Calculated properties

[PBEsol on r²SCAN geometries] added Zn atom in a-Ga₂O₃, charge +2, mean over cells (remark: not checked against measurements; a learned potential made the glass): barrier to migrate 10 Å from its lowest site = 2.50 eV
[HSE06 on r²SCAN geometries] extra Ag atom in porous organosilicate dielectric (SiCOH) with 2 CH3 : 3 Si, charge 0, mean over cells (remark: not checked against measurements; the glass is a bond-switching model): barrier to migrate 10 Å from its lowest site = 0.04 eV
[HSE06 on r²SCAN geometries] interstitial Ir in a-Si:H with 10 at.% H, charge 0, mean over cells (remark: not checked against measurements; a learned potential made the glass; a lower path may be missing; a saddle is unconfirmed): barrier to migrate 10 Å from its lowest site = 2.34 eV
[DD-PBE0 on r²SCAN geometries] single Mo impurity atom in a bond-switched amorphous SiO₂ network at ordinary density, charge 0, mean over cells (remark: not checked against measurements; the glass is a bond-switching model): barrier to migrate 10 Å from its lowest site = 2.36 eV
[r2SCAN] single In interstitial in densified amorphous SiO₂, charge +1, mean over cells (remark: not checked against measurements; the glass is a bond-switching model): barrier to migrate 10 Å from its lowest site = 2.36 eV
[r²SCAN+rVV10 on r²SCAN geometries] an extra Ti atom in amorphous La2O3, charge +4, mean over cells (remark: not checked against measurements; a learned potential made the glass; a saddle is unconfirmed; a lower path may be missing; the glass settles at the lowest site, which raises the barrier): barrier to migrate 10 Å from its lowest site = 8.38 eV
[r2SCAN] one extra Ge atom in organosilicate glass (SiCOH) with a 1:1 methyl:Si ratio, charge 0, mean over cells (remark: not checked against measurements; the glass is a bond-switching model; a lower path may be missing): barrier to migrate 10 Å from its lowest site = 2.83 eV
[HSE06 on r²SCAN geometries] added La atom in a-MgAl₂O₄, charge +3, mean over cells (remark: not checked against measurements; a learned potential made the glass; a lower path may be missing): barrier to migrate 10 Å from its lowest site = 4.30 eV
[r²SCAN+rVV10 on r²SCAN geometries] added Ag atom in a-La₂Si₂O₇, charge 0, mean over cells (remark: not checked against measurements; a learned potential made the glass): barrier to migrate 10 Å from its lowest site = 1.81 eV
[r²SCAN+rVV10 on r²SCAN geometries] atomic Ti incorporated interstitially in silicon-rich a-SiN:H ([H] = 13 at.%), charge +1, mean over cells (remark: not checked against measurements; the glass is a bond-switching model): barrier to migrate 10 Å from its lowest site = 3.10 eV
[PBEsol on r²SCAN geometries] interstitial Ni in a-Si:H with 10 at.% H, charge 0, mean over cells (remark: not checked against measurements; a learned potential made the glass; a saddle is unconfirmed): barrier to migrate 10 Å from its lowest site = 1.06 eV
[r²SCAN+rVV10 on r²SCAN geometries] added Co atom in a-SnO₂, charge +2, mean over cells (remark: not checked against measurements; a learned potential made the glass; a lower path may be missing): barrier to migrate 10 Å from its lowest site = 2.63 eV
[PBEsol on r²SCAN geometries] added Co atom in a-Hf₂Si₂O₅N₂, charge +2, mean over cells (remark: not checked against measurements; a learned potential made the glass): barrier to migrate 10 Å from its lowest site = 2.35 eV
[PBEsol on r²SCAN geometries] added Ag atom in a-Zr₂Al₂O₇, charge 0, mean over cells (remark: not checked against measurements; a learned potential made the glass; charge or spin leaves the guest in some cells): barrier to migrate 10 Å from its lowest site = 2.25 eV
[DD-PBE0 on r²SCAN geometries] Sn interstitial in amorphous SiBCN with an H content of 8%, charge 0, mean over cells (remark: not checked against measurements; the glass is a bond-switching model; the guest binds to a flaw of the glass in some cells; the glass settles at the lowest site, which raises the barrier; a lower path may be missing): barrier to migrate 10 Å from its lowest site = 1.87 eV
[PBEsol on r²SCAN geometries] added W atom in a-GeS₂, charge 0, mean over cells (remark: not checked against measurements; a learned potential made the glass; a saddle is unconfirmed; the guest binds to a flaw of the glass in some cells; a lower path may be missing): barrier to migrate 10 Å from its lowest site = 4.32 eV